Calculated properties

formula, symmetry, case, method, ionization energy [eV]
(11-20)-oriented CaBi2O6 surface, "P-31m, #162", 8.3 Å film, LDA, 7.38